DFT results

Q: What does MACE-MPA-0 (machine-learned potential) give for intermetallic NaZnGa₂ in Cmcm?
A: The bulk modulus is 37 GPa.

Q: What does PET-MAD-S 1.6 (machine-learned potential) give for NbTiCSi in R3m?
A: The bulk modulus is 172 GPa.

Q: What does PET-MAD-S 1.6 (machine-learned potential) give for the tantalum scandium sulfide Ta₃Sc₂S₆ in R32 (remark: without LO-TO splitting)?
A: The highest zone-center phonon is 361 cm-1.

Q: What does r2SCAN+rVV10 give for Bi3ScS3Te3 in Pm (remark: doubtful)?
A: The electron effective mass is 0.30 m_e.

Measurements on Ni3As2O8 (phase not stated) find a formation enthalpy of -1849.3 kJ/mol (298.15 K).
Q: What does r2SCAN+rVV10 give for Ni₃As₂O₈ in P1̄ (remark: doubtful: it includes the strain energy of another functional's geometry)?
A: The formation energy is -1.25 eV/atom.

Task: estimate the DFT (r2SCAN) result for intermetallic CuAg₃ in Pm3̄m.
Answer: formation energy 0.08 eV/atom

Task: estimate the OFR2 result for the barium lanthanum manganese sulfide BaLaMn₂S₅ in P4/mmm (+0.75% (001) biaxial strain).
Answer: density of states within about 0.2 eV of the Fermi level 0.209 states/eV per atom, spin polarisation near the Fermi level 47.71 % and largest spin moment on one atom 3.908 μB

Q: What does PET-MAD-S 1.6 (machine-learned potential) give for HfAl2Ta6C6 in Immm?
A: The formation energy is -0.48 eV/atom.

Task: estimate the GFN1-xTB (tight binding) result for the tungsten molybdenum selenide W₂MoSe₆ in P6̄m2 (-1.5% (0001) biaxial strain) (remark: doubtful: it relaxed to a cell whose proportions differ from the given one's by over 8%).
Answer: hole mass (harmonic mean over directions) 0.888 m_e, energy relative to the unstrained cell 5.086 meV/atom and mean in-plane stress, positive in tension -2.836 GPa

Task: estimate the DFT-LDA result for Ba2FeTaO6 in P4/mmm (on the lattice of Sr2FeTaO6).
Answer: density of states within about 0.2 eV of the Fermi level 0.259 states/eV per atom, spin polarisation near the Fermi level -41.35 % and largest spin moment on one atom 3.087 μB

Q: What does DFT (PBEsol) give for Ba2Ni2Al in Immm?
A: The formation energy is -0.11 eV/atom.

Q: What does MACE-MPA-0 (machine-learned potential) give for the titanium silicide TiSi in Cmmm (uniaxial strain ε = +1% along [001])?
A: The volume is 14.4 Å³/atom.